DFT results

formula	case	functional	remark	result
regular Si-Si bond with an added O atom near the SiO2/Si(001) interface	0.2 Å into the a-SiO2 from interface 2	HSE06	one site in one model	net spin polarization N↑ − N↓ in charge state 0 0.00 μ_B; shortest bond distance from the O atom, to a neighbouring Si, charge state 0 1.588 Å; Q(O) from IAO analysis, charge state 0 -0.93 e
N vacancy near the Si3N4/Al0.25Ga0.75N interface, polar faces of Al0.25Ga0.75N	distance into Al0.25Ga0.75N from interface 1 of 3.9 Å, interface 1 being the metal-polar (0001) face of Al0.25Ga0.75N against Si3N4, neighbours 4 Ga	HSE06	one site in one model	net spin polarization N↑ − N↓ in charge state 0 1 μ_B; d_min(Ga–Ga) across the vacancy, q = 0 2.86 Å; Hirshfeld spin moment of the Ga atom carrying the most spin, charge state 0 0.29 μ_B
near-interface C_O with added H in a-SiO2/a-InGaZnO4 (model 2)	3.4 Å into the a-InGaZnO4 from interface 2	HSE06	one site in one model; the passivant doesn't stay bonded at the defect	net spin polarization N↑ − N↓ in charge state +7 0.00 μ_B
N on Si's site with added H near the interface of SiO2 on Si0.75Ge0.25(001) strained to Si	in the Si0.75Ge0.25, 2.4 Å away from interface 1	HSE06	one site in one model	net spin polarization N↑ − N↓ in charge state 0 0.00 μ_B; Hirshfeld spin moment of the Si atom carrying the most spin, charge state 0 -0.12 μ_B
carbon interstitial near the interface of nitrided SiO2 on polar 4H-SiC surfaces	0.4 Å into the 4H-SiC from interface 1, the Si face, (0001), of 4H-SiC against nitrided SiO2, bonded to 4 Si at charge +2, bonded to 4 Si at charge -2	HSE06	one site in one model; the defect moves or rebonds away from this site	net spin polarization N↑ − N↓ in charge state +1 1 μ_B; shortest bond distance from the C atom, to a neighbouring Si, charge state +1 1.859 Å; Q(C) from IAO analysis, charge state +1 -1.04 e; Hirshfeld spin moment of the C atom carrying the most spin, charge state +1 0.44 μ_B
N on As's site with added H near the interface of Al2O3 on As-terminated In0.5Ga0.5As(001)	3.8 Å into the In0.5Ga0.5As from interface 1, the upper As-terminated (001) face of In0.5Ga0.5As against Al2O3	HSE06	one site in one model	net spin polarization N↑ − N↓ in charge state 0 1 μ_B; Hirshfeld spin moment of the Ga atom carrying the most spin, charge state 0 0.37 μ_B
O-deficient site (V_O) with added Cl close to the a-Al2O3/a-SiO2 interface	0.6 Å into the a-Al2O3 from interface 1	HSE06	one site in one model	net spin polarization N↑ − N↓ in charge state +1 0.00 μ_B; shortest bond distance from the Cl atom, to a neighbouring Si, charge state +1 2.084 Å; Q(Cl) from IAO analysis, charge state +1 -0.08 e
Ga vacancy decorated with 2 H near the a-Al2O3/a-InGaZnO4 heterointerface	2.2 Å into the a-InGaZnO4 from interface 1	HSE06	one site in one model	net spin polarization N↑ − N↓ in charge state 0 1 μ_B; Hirshfeld spin moment of the O atom carrying the most spin, charge state 0 0.56 μ_B
O vacancy with 2 added F atoms near the amorphous HfO2/amorphous SiO2 interface	2.0 Å into the a-HfO2 from interface 1	HSE06	one site in one model	net spin polarization N↑ − N↓ in charge state +1 1 μ_B; Hirshfeld spin moment of the O atom carrying the most spin, charge state +1 0.53 μ_B
nitrogen-vacancy–fluorine complex near the interface of Si3N4-capped polar GaN	5.1 Å inside the a-Si3N4 layer, measured from interface 1 with the Ga-face (0001) of GaN	HSE06	one site in one model	net spin polarization N↑ − N↓ in charge state 0 0.00 μ_B; shortest bond distance from the F atom, to a neighbouring Si, charge state 0 1.605 Å; Q(F) from IAO analysis, charge state 0 -0.55 e
O-deficient site (V_O) with added N close to the a-Al2O3/a-InGaZn4O7 interface	2.2 Å into the a-InGaZn4O7 from interface 1	HSE06	one site in one model; the defect moves or rebonds away from this site	net spin polarization N↑ − N↓ in charge state +5 0.00 μ_B; shortest bond distance from the N atom, to a neighbouring O, charge state +5 1.232 Å; Q(N) from IAO analysis, charge state +5 0.25 e
Hf on Ga's site near the interface of amorphous Al2O3 on amorphous InGa3Zn2O8	0.2 Å into the amorphous InGa3Zn2O8 from interface 1, at a site bonded to 4 O	HSE06	one site in one model	net spin polarization N↑ − N↓ in charge state +1 0.00 μ_B; shortest bond distance from the Hf atom, to a neighbouring O, charge state +1 1.942 Å; Q(Hf) from IAO analysis, charge state +1 1.60 e
an extra Sn atom in silicon-rich hydrogenated amorphous silicon nitride (SiN:H) with 13% H	charge 0, mean over cells	r²SCAN	the glass is a bond-switching model	total magnetic moment in the initial state of migration 0.0 μ_B; nearest-neighbour distance of Sn in the initial state of migration 2.13 Å; E_strain of the glass (initial state of migration) 3.62 eV
oxygen interstitial near the heterointerface of an amorphous ZrO2 film on amorphous Al2O3	1.5 Å deep in a-Al2O3 from interface 1, coordination 1 Al + 3 Zr (q = +2), 3 Al + 1 Zr (q = -2)	HSE06	one site in one model	net spin polarization N↑ − N↓ in charge state 0 0.00 μ_B; nearest-neighbour distance of the O atom (O–O), q = 0 1.421 Å; Q(O) from IAO analysis, charge state 0 -0.43 e
H_i near the SiO2/GaN interface, both polar faces of GaN	1.8 Å into amorphous SiO2 from interface 1, Ga face (0001) of GaN against SiO2, bonded to 1 O at charge +1 and to 1 Si at charge -1	HSE06	one site in one model; the H stays a proton, with its electrons on the stack's own atoms	net spin polarization N↑ − N↓ in charge state 0 1 μ_B; shortest bond distance from the H atom, to a neighbouring O, charge state 0 0.997 Å; Q(H) from IAO analysis, charge state 0 0.34 e; Hirshfeld spin moment of the Si atom carrying the most spin, charge state 0 0.49 μ_B
one S atom on free-standing graphene with a trivacancy	translocation transition state	RPBE-D3(0) on r²SCAN+rVV10 geometries	bonds of the sheet break open; the top is a crossing of two spin states, not a saddle	magnetic moment from the integrated net spin density 2 μ_B
V_Ga near the interface of pseudomorphic Al0.25Ga0.75N on GaN(0001)	Al0.25Ga0.75N side, 4.2 Å from interface 1, adjacent GaN (0001) with Ga polarity, 4 N bonded site	HSE06	one site in one model; the defect moves or rebonds away from this site	net spin polarization N↑ − N↓ in charge state +4 1 μ_B; d_min(N–N) across the vacancy, q = +4 1.26 Å; Hirshfeld spin moment of the N atom carrying the most spin, charge state +4 0.75 μ_B
oxygen vacancy near the a-La2O3/a-HfO2 interface	a-La2O3 side, 5.7 Å from interface 1, site with 4 La nearest neighbors	HSE06	one site in one model	net spin polarization N↑ − N↓ in charge state -1 1 μ_B; d_min(La–La) across the vacancy, q = -1 3.71 Å; Hirshfeld spin moment of the La atom carrying the most spin, charge state -1 0.21 μ_B
interstitial H near the interfaces of the Hf0.5Zr0.5O2/SiO2 stack on Si(001)	0.7 Å into the amorphous SiO2 from interface 2, the first interface of SiO2 with Hf0.5Zr0.5O2, bonded to 1 O at charge +1, bonded to 1 Hf + 1 Zr at charge -1	HSE06	one site in one model; its depth differs with its charge	net spin polarization N↑ − N↓ in charge state -1 0.00 μ_B; shortest bond distance from the H atom, to a neighbouring Hf, charge state -1 1.897 Å; Q(H) from IAO analysis, charge state -1 -0.21 e
V_O plus 2 N replacing 2 neighboring O, near the a-HfO2/a-In2O3 heterointerface	1.0 Å into the a-HfO2 from interface 1	HSE06	one site in one model; involves a charge at which two N have bonded as N2 or its anion; the defect moves or rebonds away from this site; its depth differs with its charge	net spin polarization N↑ − N↓ in charge state +5 1 μ_B; Hirshfeld spin moment of the N atom carrying the most spin, charge state +5 0.42 μ_B
O vacancy near the interface of HfO2/SiO2 on Si(001) (model 2)	d = 4.6 Å on the amorphous HfO2 side of interface 3 (second SiO2/HfO2 interface), coordinated by 3 Hf	HSE06	one site in one model	net spin polarization N↑ − N↓ in charge state 0 0.00 μ_B; d_min(Hf–Hf) across the vacancy, q = 0 3.40 Å
N_O + H near the interface of amorphous HfO2 on amorphous InGa3Zn2O8	0.6 Å into the a-InGa3Zn2O8 from interface 1	HSE06	one site in one model; the passivant doesn't stay bonded at the defect	net spin polarization N↑ − N↓ in charge state +5 1 μ_B; Hirshfeld spin moment of the N atom carrying the most spin, charge state +5 0.55 μ_B
a Ge vacancy near the interface of SiO2 on relaxed Si0.25Ge0.75(001)	4.7 Å into the Si0.25Ge0.75 from interface 2, at a site bonded to 3 Ge + 1 Si	HSE06	one site in one model	net spin polarization N↑ − N↓ in charge state -3 1 μ_B; d_min(Ge–Ge) across the vacancy, q = -3 3.24 Å; Hirshfeld spin moment of the Ge atom carrying the most spin, charge state -3 0.31 μ_B
N-vacancy–2F complex near the interface of a HfO2 overlayer on GaN(0001)	1.5 Å deep in GaN, interface 1, Ga-face (0001) GaN/HfO2	HSE06	one site in one model	net spin polarization N↑ − N↓ in charge state -1 0.00 μ_B